Calculated properties

r²SCAN+rVV10//rev-vdW-DF2 gives the reaction SiCH2CHCH2(a) → CH2CHCH2(a) + Si(a) on CoSi2(111) (Si termination) (remark: not checked against measurements) a reaction energy with each species adsorbed separately of 0.10 eV.
r2SCAN meta-GGA predicts that an O atom (bonded to 3 Ga; 2.56 Å from the defect) at an O vacancy (charge 0; the missing O was bonded to 1 In and 2 Ga; nearest metals Ga at 1.5 Å, Ga at 1.6 Å, In at 2.3 Å, Zn at 3.1 Å and Ga at 3.4 Å) in amorphous In-Ga-Zn oxide (In:Ga:Zn = 1:1:2) (remark: such values missed their lab check; a learned potential made the glass) has a ¹⁷O quadrupolar coupling constant C_Q of 6.01 MHz and an electric field gradient asymmetry parameter of 0.22.
HSE06-D3(BJ)//r²SCAN+rVV10 predicts that WF6 adsorbed on a full inhibitor layer of (dimethylamino)trimethylsilane (bound by SiMe3(NMe2) + H* → SiC3H9* + C2H7N; 2.8 per nm²), less one molecule per cell, on amorphous SiO2 with 4.1 OH per nm² (1.45 nm² cell) (remark: not checked against measurements; one patch of a glass that a learned potential made; the slab has a lower form) has a non-dissociative adsorption energy (negative if bound) of -0.47 eV.
LAK on r²SCAN geometries gives an O atom (bonded to 1 In, 1 Ga and 2 Zn; 3.00 Å from the defect) at interstitial H (charge +1; as a hydroxyl; nearest metals Zn at 2.3 Å, Ga at 2.5 Å, Zn at 2.6 Å, Ga at 2.7 Å and Zn at 3.4 Å) in amorphous InGaZnO<sub>4</sub> (a-InGaZnO<sub>4</sub>) (remark: such values missed their lab check; a learned potential made the glass) a ¹⁷O quadrupolar coupling constant C_Q of 3.21 MHz.
transition-state theory on r²SCAN+rVV10 predicts that the reaction O-H* + HfI4 → O-HfI3* + HI at a full inhibitor layer of trimethoxy(propyl)silane (bound by Si(nPr)(OMe)3 + H* → SiC5H13O2* + CH4O; 2.5 per nm²) on a-HfO<sub>2</sub> (6.7 OH/nm²) (1.19 nm² cell, gas at 10 Pa) (remark: not checked against measurements; one patch of a glass that a learned potential made; the separated products may be too high; with estimated vibrations) has an Arrhenius desorption energy E<sub>des</sub> of the gaseous product, T = 250 °C of 0.37 eV, a log10 A (s⁻¹) for desorption of the gaseous product at 250 °C of 15.5 and a log10(k<sub>des</sub>/s⁻¹) of the gaseous product at 250 °C of 11.9.
B2GP-PLYP-D3(BJ)//ωB97X-D3(BJ) gives gaseous Ni(CO)2(NMe3) (name: dicarbonyl(trimethylamine)nickel) (remark: not checked against measurements; the double hybrid and the other functionals disagree) a vertical ionization potential of 8.54 eV and an adiabatic ionization potential of 8.08 eV.
rev-vdW-DF2 gives Ir(acac)(CO) adsorbed on Si-terminated IrSi(011) (axes b < a < c) (acac: acetylacetonate) a minimum bond length from adsorbed-species iridium to surface silicon of 2.38 Å, a nearest-neighbor distance from adsorbate Ir to surface Ir of 2.72 Å, a minimum bond length from adsorbed-species carbon to surface iridium of 2.26 Å, a minimum bond length from adsorbed-species carbon to surface silicon of 2.42 Å, a minimum bond length from adsorbed-species oxygen to surface silicon of 1.68 Å and a maximum C-C bond length within the adsorbate of 1.53 Å.
HSE06 on r²SCAN geometries predicts that an O atom (bonded to 1 In and 2 Zn; 3.58 Å from the defect) at an O vacancy holding one H (charge -1; as H on metal; the missing O was bonded to 1 In and 3 Zn; nearest metals Zn at 1.8 Å, Zn at 2.1 Å, In at 2.2 Å, Zn at 2.4 Å and Zn at 3.3 Å) in amorphous InZnO_x (In/Zn = 1/1) (remark: such values missed their lab check; a learned potential made the glass; it may ionize in a larger cell; metals trap two of the electrons, and in HSE06 such forms are almost never as stable as charge +1) has a ¹⁷O quadrupolar coupling constant C_Q of 3.09 MHz.
B3LYP-D4/C-PCM gives the first intermediate in the aqueous cleavage of the In-O bond of In(OH)F(H2O)-OIn(OH)2(H2O) (a cluster model of In2O3) by H2O2 (keeping its O-O bond) (3 further explicit waters, etchant at 1 mol/L, a path on which the metal first binds the new group; at this point: with the bond whole and a new group other than water on the metal) an In–O_LG distance (LG: leaving group) of 2.181 Å.
HSE06 on r²SCAN geometries gives a Ga atom (bonded to 4 O; 3.20 Å from the defect) at an O vacancy (charge 0; the missing O was bonded to 2 In and 2 Zn; nearest metals Zn at 1.7 Å, Zn at 1.8 Å, In at 2.4 Å, In at 2.7 Å and Zn at 2.7 Å) in amorphous In-Ga-Zn oxide (In:Ga:Zn = 5:1:3) (remark: such values missed their lab check; a learned potential made the glass) a ⁷¹Ga quadrupolar coupling constant C_Q of 13.0 MHz.
r²SCAN + T-matrix and Boltzmann transport predicts that the Re<sub>Al</sub> defect in w-aluminum nitride (neutral, 1e20 defects/cm³, averaged over directions) (remark: this method missed its lab check) has a κ<sub>lat</sub>(200 K) of 125 W/(m·K), a κ<sub>lat</sub>(400 K) of 83.9 W/(m·K) and a κ<sub>lat</sub>(600 K) of 63.5 W/(m·K).
RPBE on r²SCAN+rVV10 geometries gives single Ru atom on freestanding 1T-PtSe<sub>2</sub> monolayer with two Se vacancies at nearest sites on opposite faces (remark: the same calculation in r2SCAN+rVV10 missed its lab check) a transition-state energy for penetration relative to the free atom of -3.03 eV and an energy change from an adatom on the pristine sheet to the transition state for crossing the sheet of -0.43 eV.
B2GP-PLYP-D3(BJ)//ωB97X-D3(BJ) predicts that the gas-phase ion-pair formation e⁻ + CH2FCHF2 → CH2FCHF⁺ + F⁻ + e⁻ (parent molecule: 1,1,2-trifluoroethane) (remark: not checked against measurements) has a thermochemical onset at 0 K of 10.12 eV.
HSE06-D3(BJ)//r²SCAN+rVV10 predicts that the reaction [C6H6N]* + Hf(NMe2)4 → NMe2* + [C6H6N]Hf(NMe2)3 (Hf(NMe2)4 = tetrakis(dimethylamido)hafnium) at a full inhibitor layer of aniline (bound by aniline + OH* → C6H6N* + H2O; 2.7 per nm²) on amorphous MoO3 with 4.1 OH per nm² (a model of molybdenum's native oxide) (1.46 nm² cell) (remark: not checked against measurements; a structure isn't fully relaxed; an inhibitor lifts off the surface, over an unknown barrier; from a constrained structure, not a true saddle; its electronic state is in doubt; one patch of a glass that a learned potential made) has a saddle-point energy relative to the isolated reactants of -1.10 eV and an energy barrier with respect to the adsorbed state of 0.87 eV.
r2SCAN meta-GGA predicts that intermetallic YNiGa<sub>2</sub> in Cmcm (r2SCAN structure, axes a < c < b) has an average Fermi velocity of 5.79 ×10⁵ m/s.
r2SCAN meta-GGA gives the F<sub>i</sub> defect in rhodium in Fm-3m (under 1 bar of F2, if no compound forms) (remark: not checked against measurements) a log10 of the fluorine solubility (atoms per host atom) at 100 °C of -36.7, a log10 of the fluorine solubility (atoms per host atom) at 400 °C of -22.3 and a log10 of the fluorine solubility (atoms per host atom) at 800 °C of -15.6.
a collision-limit estimate on CCSD(T)//PBE0-D3(BJ) gives the gas-phase reaction SiMe3(iBu) → SiMe3 + iBu (remark: not checked against measurements) an upper bound on log10(k∞/s⁻¹) at 200 °C of -20.8, an upper bound on log10(k∞/s⁻¹) at 300 °C of -13.7 and an upper bound on log10(k∞/s⁻¹) at 400 °C of -8.7.
DFT-LDA predicts that layered hexagonal AlN alloyed with Gd (25% of the cation sublattice), flat layers imposed (stress-free, one quasi-random Al36Gd12N48 cell) (remark: not checked against measurements) has a unit-cell dimension a of 3.444 Å and a c-axis lattice constant of 4.468 Å.
HSE06//r²SCAN+rVV10 gives β-Si3N4(10-10) with 4.5 NH2 and 4.5 NH per nm² (remark: a thin slab's edges, which may be those of its other face) an E<sub>VBM</sub> − E<sub>vac</sub> of -5.45 eV.
r2SCAN meta-GGA predicts that an O atom (bonded to 1 In and 3 Zn; 3.57 Å from the defect) at interstitial H (charge -1; as H on metal; nearest metals Zn at 1.8 Å, In at 1.8 Å, Zn at 3.0 Å, Ga at 3.0 Å and In at 3.0 Å) in amorphous InGaZnO_x (In/Ga/Zn molar ratio 2/1/2) (remark: not checked against measurements; a learned potential made the glass; usually not the lowest form at this charge; includes a lasting rearrangement of the glass; without the cell's charged background, about 0.2 eV higher per unit of positive charge; with the core hole its sign may differ) has an initial-state chemical shift of the O 1s binding energy from its mean in the defect-free film of -0.04 eV and a defect-induced initial-state shift in the O 1s binding energy of the same atom of 0.07 eV.
transition-state theory on optB88-vdW//r²SCAN+rVV10 gives the reaction SiH3(NiPr2) → SiH2(NiPr2)* + H* (SiH3(NiPr2) = (diisopropylamino)silane) at a full inhibitor layer of aniline (bound by aniline → C6H6N* + ½ H2; 2.6 per nm²), less one molecule per cell, on clean Mo(110) surface (1.54 nm² cell, gas at 10 Pa) (remark: not checked against measurements; from a constrained structure, not a true saddle; the true top may be higher; with estimated vibrations) an Arrhenius parameter E<sub>a</sub> for the rate constant from the adsorbed state at 250 °C of 0.23 eV, a lg(k/s⁻¹) for the reaction starting from the adsorbed state, 250 °C of 10.9 and a log10 γ (γ = reaction probability per collision) at 250 °C of 0.0.
rev-vdW-DF2 predicts that the Pt(111) slab with a single W-for-Pt substitution at 2.3 Å depth (remark: this method missed its lab check on pure metals; reference state: run without spin, though it may be magnetic) has a segregation energy ΔE<sub>seg</sub> referenced to a like site 4.6 Å beneath the surface (negative values favour this site) of -0.17 eV.
RPBE//rev-vdW-DF2 gives C<sub>2</sub>H<sub>4</sub>(a) → CH<sub>2</sub>CH(a) + H(a) on the Cu(111) facet (remark: the reactant is unbound in this method, so this means little) a barrier height from the adsorbed reactant to the transition state of 1.57 eV.
PW6B95-D3(BJ)//ωB97X-D3(BJ) predicts that the gas-phase oxidative addition of CH<sub>4</sub> to W(CO)<sub>5</sub> to form WH(CH<sub>3</sub>)(CO)<sub>5</sub> (remark: the same calculation in ωB97M-V missed its lab check on transition metals' reaction enthalpies) has an enthalpy of reaction at 298 K of 59.2 kJ mol⁻¹.
harmonic transition-state theory on RPBE//rev-vdW-DF2 gives the surface reaction SiCl<sub>2</sub>I* → SiClI* + Cl* on the Si-terminated PtSi(011) surface (axes b < a < c) a log10 of the forward rate constant in s⁻¹ at 200 °C of 5.7, a log10 of the forward rate constant in s⁻¹ at 300 °C of 6.9, a log10 of the forward rate constant in s⁻¹ at 400 °C of 7.8 and a log10 of the reverse rate constant in s⁻¹ at 300 °C, per site at unit coverages of 5.0.
LAK + Boltzmann transport with a constant mean free path predicts that intermetallic LaPdGa<sub>6</sub> in P4/mmm (r2SCAN structure) (remark: the same calculation in r2SCAN missed its lab check; so anisotropic that a polycrystal's value can lie far from the mean) has an apparent carrier density 1/(e·abs(⟨R<sub>H</sub>⟩)) at 295 K of 0.830 ×10²² cm⁻³ and a μ<sub>H</sub>/λ at 295 K (mean free path λ in nm) of 4.13 cm² V⁻¹ s⁻¹.
ωB97M-V//ωB97X-D3(BJ) predicts that the gas-phase dissociation BCl2(acac)⁻ → BCl2 + acac⁻ (acac: acetylacetonato) (remark: not checked against measurements) has a dissociation energy (T = 0 K) of 4.48 eV.
r²SCAN+rVV10 on r²SCAN geometries predicts that (0001) cleavage with S replacing Ru atoms at the fracture plane in ruthenium in P6<sub>3</sub>/mmc (3.95 S per nm² or 1 per 4 primitive cells of the plane, neutral cell, cut between atomic planes 2.13 Å apart) (remark: not checked against measurements) has a rigid ΔW<sub>sep</sub> per S atom (doped minus pure crystal) of -2.44 eV, a maximum traction under rigid separation (estimated at the r2SCAN peak-traction opening) of 31.8 GPa and an estimated change in peak cohesive stress (σ<sub>max</sub> − σ<sub>max</sub>,pure)/σ<sub>max</sub>,pure at the r2SCAN peak-traction opening of -24.3 %.
PBE0-D4//rev-vdW-DF2 gives gaseous Ga2(C2H7N2)2(Me)4 in the saturated vapor over solid Ga2(C2H7N2)2(Me)4 (C2H7N2 has SMILES CN(C)[NH-]) (molecular crystal, space group P-1, 1 formula unit per primitive cell) (remark: the same calculation in rev-vdW-DF2 missed its lab check on differences between like compounds; melting and decomposition are ignored; this method overstates metal-organics' vapor pressures, on average over tenfold) a vapour-phase mole fraction at the temperature where the vapour pressure reaches 1 Torr of 1.
transition-state theory on rev-vdW-DF2//r²SCAN+rVV10 predicts that the etch step (*NH)(*O)SiF2 + HF(g) + H2O(g) → (*O)SiF3···*NH2 + H2O(g) (HF adding across the Si-N back bond, with H2O as the proton's relay; once the site has reacted with 1 HF) on NH<sub>2</sub>/OH/NH-terminated a-Si<sub>2</sub>N<sub>2</sub>O (1.7, 3.4 and 3.4 groups/nm², respectively) (at the Si that starts bonded to F at 1.58, F at 1.60, O at 1.62 and N at 1.68 Å, 1.18 nm² cell) (remark: r2SCAN+rVV10 missed its lab check on barriers; a lower path may exist; its edge-sharing tetrahedra may be unusually reactive; one patch of a glass that a learned potential made; one site of one small amorphous model; the surface is metastable, as it has a lower form) has a common logarithm of the rate coefficient in s⁻¹ for crossing the barrier from the adsorbed state at 25 °C of -8.9, a common logarithm of the rate coefficient in s⁻¹ for crossing the barrier from the adsorbed state at 250 °C of -0.1 and a common logarithm of the rate coefficient in s⁻¹ for crossing the barrier from the adsorbed state at 600 °C of 4.5.
DFT-LDA predicts that perovskite-structured SrSnO<sub>3</sub> (stress-free, space group Pnma, pseudocubic axes a ≤ b ≤ c) (remark: the same calculation in r2SCAN+rVV10 missed its lab check) has a frequency of the soft mode polarized along a of 147 cm⁻¹, a soft phonon frequency for polarization along b of 158 cm⁻¹, a frequency of the soft mode polarized along c of 158 cm⁻¹, a fraction of the a-axis ionic permittivity due to the soft mode of 0.30, a fractional soft-mode contribution to ε<sub>ion</sub> along b of 0.11 and a fraction of the c-axis ionic permittivity due to the soft mode of 0.11.
rev-vdW-DF2 predicts that SiH<sub>2</sub>F<sub>2</sub>(a) → SiH<sub>2</sub>F(a) + F(a) on the Ir(111) facet (remark: this method missed its lab check; it probably has a faster way to split; only an estimate, as no saddle converged; a reactant or product has no intact minimum) has an E<sub>TS</sub> − E(gas-phase reactant) of -0.10 eV.